DFT results

1. CoSi2 in Fm-3m, cubic, Cu hopping between interstitial positions: PBEsol on r2SCAN geometries (remark: not checked against measurements) relative energy of the true interstitial configuration, referenced to the most stable configuration with the atom on a host site 0.31 eV
2. Ta5N6 in P6_3/mcm, hexagonal, In hopping between interstitial positions: RPBE on r2SCAN geometries (remark: not checked against measurements) relative energy of the true interstitial configuration, referenced to the most stable configuration with the atom on a host site 0.01 eV